{"compound": "Ti₂CoAl₂Si", "space_group": "Cmcm", "method": "r²SCAN", "theoretical density [g/cc]": 4.66, "decomposition energy (negative if stable) [meV atom⁻¹]": 81, "atomization energy per atom [eV atom⁻¹]": 4.88, "density of states at the Fermi level [per eV per atom]": 0.40}
{"compound": "CoPtH", "space_group": "P4/mmm", "method": "r²SCAN", "theoretical density [g/cc]": 14.38, "decomposition energy (negative if stable) [meV atom⁻¹]": 129, "atomization energy per atom [eV atom⁻¹]": 4.21, "density of states at the Fermi level [per eV per atom]": 0.15}